At the PET-OMat-S (machine-learned potential) level, MgZn4Se5 (space group R3m) shows an E_f of -0.81 eV per atom.

At the DFT-PBEsol level, Cd3Mg3S5Te (space group P3m1) shows an E_f of -0.94 eV per atom.

At the SevenNet-l3i5+D3(BJ) (machine-learned potential) level, HfNa2O4Zn (space group C2/m, monoclinic) shows an E_f of -2.37 eV per atom.

According to DFT-r2SCAN, Cl6LuSc (space group R3, rhombohedral) (remark: doubtful: it includes the strain energy of another functional's geometry) has an E_f of -2.51 eV per atom.

According to MACE-MPA-0 (machine-learned potential), CaO6SrTi2 (space group P4/mmm, tetragonal) has an E_f of -3.26 eV per atom.

According to MACE-MPA-0 (machine-learned potential), Hf2N3V (space group I4/mmm, tetragonal) has an E_f of -1.56 eV per atom.

According to BLYP, NbTi (space group Pmm2, orthorhombic) has an E_f of 0.11 eV per atom.

At the rev-vdW-DF2 level, AgFeH4 (space group Cmmm, orthorhombic) shows an E_f of 0.33 eV per atom.

According to LAK, BiO6Sr2Ta (space group P4/mmm, tetragonal) (remark: doubtful: it includes the strain energy of another functional's geometry) has an E_f of -2.55 eV per atom.

At the DFT-PBEsol level, Heusler Ag2LiSn (space group Fm-3m, cubic) shows an E_f of -0.25 eV per atom.

As measured, SZn (sphalerite, F-43m) has a formation enthalpy of -206 kJ/mol (298 K). According to DFT-PBEsol, 4H-SZn (space group P6_3mc, hexagonal) has an E_f of -0.85 eV per atom.

At the rev-vdW-DF2 level, WTiS2Te2 (space group P3m1) (remark: doubtful: it includes the strain energy of another functional's geometry) shows an E_f of -0.68 eV per atom.